DFT results

We ran PBE+D3(BJ) on TiSnSe4 (C2/m) and found that its ΔH<sub>f</sub> is -0.68 eV per atom. When the neutral tellurium vacancy in orthorhombic copper(II) telluride (32-atom supercell, Te-rich conditions) is calculated with rVV10, the defect formation enthalpy ΔH<sub>f</sub> is 1.13 eV. When Si substituting for Al (next to 6 Al, 2 Cu and 4 Ni) in NiCuAl2 (P2/m) (1 in 16) is calculated with PBE, the mean density of states in a window of roughly ±0.4 eV centred on E<sub>F</sub> is 0.375 states/eV per atom. We ran r2SCAN on the neutral magnesium vacancy (site 2 of 5) in Mg5 O6 Zn1 (Amm2, orthorhombic) (48-atom cell, chemical potentials of the pure elements) (remark: doubtful: it includes the strain energy of another functional's geometry) and found that its defect formation enthalpy ΔH<sub>f</sub> is 8.77 eV. We ran PBE+D3(BJ) on a nanosheet of In2 Se1 Te1 (Cm, monoclinic) (2 layers thick) and found that its calculated VBM–CBM gap is 0.88 eV. When C54-titanium disilicide is calculated with PBEsol, the mean density of states in a window of roughly ±0.2 eV centred on E<sub>F</sub> is 0.372 states/eV per atom. When the (010) surface of CsInTe3 (P21/c) (19.9 Å film) is calculated with PBE, the electron affinity (EA) is 3.15 eV. We ran r2SCAN on the (11-20) surface of InBi (indium bismuthide) (P6<sub>3</sub>/mmc, hexagonal) (8.7 Å slab) and found that its mean density of states in a window of roughly ±0.4 eV centred on E<sub>F</sub> is 0.629 states/eV per atom.